| crystal | symmetry | theory | result |
|---|---|---|---|
| Sr-Ir-Al compound SrIr2Al5 | Immm, No. 71 | r²SCAN | maximum ρλ over the transport axes 18.3 ×10⁻¹⁶ Ω m² |
| V4Mo2Ru3 | P-3m1 | r²SCAN | maximum ρλ over the transport axes 8.44 ×10⁻¹⁶ Ω m² |
| Pd6Cu2Zn | C2/m | r²SCAN | maximum ρλ over the transport axes 17.3 ×10⁻¹⁶ Ω m² |
| Sr-Pd-Au compound Sr2PdAu2 | C2/m, No. 12 | r²SCAN | maximum ρλ over the transport axes 37.8 ×10⁻¹⁶ Ω m² |
| Fe3Co3Si2 | Pmmm | r²SCAN | maximum ρλ over the transport axes 18.1 ×10⁻¹⁶ Ω m²; transport spin polarization 94 % |
| In-Ga-Al compound InGa6Al | P4/mmm, No. 123 | r²SCAN | maximum ρλ over the transport axes 7.48 ×10⁻¹⁶ Ω m² |
| Li2Cr3PaN6 (lithium chromium protactinium nitride) | C2/m, No. 12 | r²SCAN | maximum ρλ over the transport axes 111 ×10⁻¹⁶ Ω m²; transport spin polarization 57 % |
| Sr2Pt8P (strontium platinum phosphide) | Amm2, No. 38 | r²SCAN | maximum ρλ over the transport axes 36.6 ×10⁻¹⁶ Ω m² |
| MgRuAs (magnesium ruthenium arsenide) | Pnma, No. 62 | r²SCAN | maximum ρλ over the transport axes 32.0 ×10⁻¹⁶ Ω m² |
| Pd3As (palladium arsenide) | I-4, No. 82 | r²SCAN | maximum ρλ over the transport axes 34.4 ×10⁻¹⁶ Ω m² |
| Ba-Au-Sn compound Ba2AuSn3 | Fmmm, No. 69 | r²SCAN | maximum ρλ over the transport axes 199 ×10⁻¹⁶ Ω m² |
| Y-Ni-Au-Al compound Y2NiAu3Al4 | P-4m2, No. 115 | r²SCAN | maximum ρλ over the transport axes 19.9 ×10⁻¹⁶ Ω m² |